DFT results

## Si, C_Si–Pt_Si, μ_tot(q = 0) = 0 μB, μ_tot(q = -1) = 1 μB
DFT-HSE06 results
remark: from an extrapolated curve; such barriers missed their lab check, and real ones can be far lower
Eb,n (classical, CC diagram, q = 0 before capture): 0.02 eV

## GaN, Be_Ga–Zn_Ga, μ_tot(q = +1) = 1 μB, μ_tot(q = 0) = 0 μB
DFT-HSE06 results
remark: one charge is never the lowest (negative U); such barriers missed their lab check, and real ones can be far lower
Eb,n (classical, CC diagram, q = +1 before capture): 0.65 eV

## ordered Hf₀.₅Zr₀.₅O₂ (space group Pc), Rh_Hf, total magnetization (μB): 1 for q = -4, 0 for q = -5, metastable minimum for q = -4
DD-r²SCAN results
remark: it has rearranged away from the named sites; one charge is never the lowest (negative U); such barriers missed their lab check, and real ones can be far lower
Eb,n (classical, CC diagram, q = -4 before capture): 0.00 eV
non-radiative electron-capture barrier by Marcus theory, starting from charge state -4: 0.00 eV

## 4H-SiC (space group P63mc), Mg on Si's site next to interstitial F, on the hexagonal site of Si, net spin 1 μB at charge -2 and 0 μB at charge -3
DFT-HSE06 results
remark: one charge is never the lowest (negative U); the pair isn't bound at some charges; such barriers missed their lab check, and real ones can be far lower
Eb,n (classical, CC diagram, q = -2 before capture): 0.03 eV
non-radiative electron-capture barrier by Marcus theory, starting from charge state -2: 0.05 eV
Marcus-theory energy barrier to hole capture, initial charge -3: 0.81 eV